Calculated properties

polar orthorhombic (Pca21) HfO2 with Al on 6.25% of the cation sites and compensating vacancies on 1.56% of the O sites, (001) film at 0% biaxial strain, one quasi-random Hf30Al2O63 cell, uniform polarization reversal through the tetragonal structure by r2SCAN (remark: not checked against measurements; the tetragonal structure is distorted) => energy of the reversed state relative to the start, with the dopants left in place 36.6 meV per formula unit, spontaneous polarization (half the charge switched along c) 42.6 μC/cm²